First-principles data

DFT (r2SCAN) predicts that AgAuInSb [P3m1, no. 156] has a net magnetic moment of 0.00 μB per atom.
DFT (r2SCAN) gives CdZnTeI2 [Imm2] a net magnetic moment of 0.00 μB per atom.
r²SCAN+rVV10 predicts that lutetium oxyselenide (Lu2O2Se) [P6_3/mmc, no. 194] has a net magnetic moment of 0.00 μB per atom.
hybrid DFT (HSE06) gives Cs2La2(SeO3)(TeO3)I4 [Pm, no. 6] a net magnetic moment of 0.00 μB per atom.
DFT (r2SCAN) gives Mg4B2O3 [P-3m1, no. 164] a net magnetic moment of 0.00 μB per atom.
r²SCAN+rVV10 gives ordered Sb2Se2.5S0.5 [R3m, no. 160] a net magnetic moment of 0.00 μB per atom.
DFT (r2SCAN) predicts that LiBiS2 [P3m1, no. 156] has a net magnetic moment of 0.00 μB per atom.
DFT (r2SCAN) predicts that Sc2ZnB6 [R-3m, no. 166] has a net magnetic moment of 0.00 μB per atom.